First-principles data

[MACE-MPA-0 (machine-learned potential)] ordered Sn0.125Ge0.125Si0.75 (No. 8): minimum optical phonon frequency ω_min at the Γ point (imaginary modes negative) = 85.71 cm⁻¹
[DFT (PBEsol)] BaMgOPo (P63mc): minimum optical phonon frequency ω_min at the Γ point (imaginary modes negative) = 38.28 cm⁻¹